Relaxed structures from a DFT study of the gas-phase ligand exchange Ru(CH3)Cp(CO)2 + GeH4 → RuHCp(CO)2 + GeH3CH3

They can include metastable forms and fragments. Learned potentials proposed many of the starting structures.

An intermediate (8 C, 1 Ge, 12 H, 2 O and 1 Ru atoms, singlet), relaxed in ωB97X-D3(BJ):
24
pbc="F F F"
Ru 0.909 0.049 -0.687
C -1.159 0.365 -1.32
H -1.886 0.367 -0.502
H -1.035 1.403 -1.673
H -1.557 -0.214 -2.167
C -0.722 -0.272 1.94
H -1.064 -1.25 2.284
C -1.506 0.858 1.786
H -2.586 0.918 1.926
C -0.666 1.92 1.334
H -0.997 2.932 1.09
C 0.652 1.459 1.255
H 1.534 2.097 1.16
C 0.644 0.042 1.571
H 1.491 -0.494 2.008
C 2.811 0.23 -0.301
O 3.929 0.297 -0.108
C 1.141 0.1 -2.555
O 1.262 0.09 -3.691
Ge -0.482 -2.005 -0.635
H 0.222 -3.034 0.28
H -0.507 -2.576 -2.065
H -1.922 -1.885 -0.122
H 1.495 -1.397 -0.81
